First-principles data

vacancy at a S site in free-standing monolayer puckered GeS by rev-vdW-DF2 (remark: such values missed their lab check) => (-1/0) thermodynamic transition level above the valence band edge 1.61 eV, (-1/0) thermodynamic transition level below the conduction band edge 0.04 eV, absolute (0/-1) transition level (vacuum level = 0) -3.54 eV
zinc-blende boron nitride, zinc in an interstitial position by HSE06 (remark: a lower state may be missing; the guest may have taken a host atom's site; the host's gap may be too narrow; this method missed its lab check) => (0/+2) thermodynamic transition level above the valence band edge 3.06 eV, (0/+2) thermodynamic transition level below the conduction band edge 2.73 eV
diamond cubic Si (Fd-3m), Ag on Si's site, in its lowest form at each charge by HSE06 (remark: the spin is unsure; one charge would lose its carrier to a band) => (-2/-1) thermodynamic transition level above the valence band edge 1.14 eV, pressure coefficient of the (-1/-2) charge transition level with respect to the valence band edge 6 meV/GPa, rate of change with pressure of EC − ET for the (-1/-2) level -24 meV/GPa
(O2)_Se in free-standing monolayer InSe by dielectric-dependent range-separated hybrid r2SCAN (remark: one charge is never the lowest in HSE06 (negative U); such values missed their lab check) => (-1/0) thermodynamic transition level above the valence band edge 3.18 eV, (-1/0) thermodynamic transition level below the conduction band edge 0.00 eV, absolute (0/-1) transition level (vacuum level = 0) -3.77 eV, (-2/-1) thermodynamic transition level above the valence band edge 2.75 eV, (-2/-1) thermodynamic transition level below the conduction band edge 0.43 eV, absolute (-1/-2) transition level (vacuum level = 0) -4.20 eV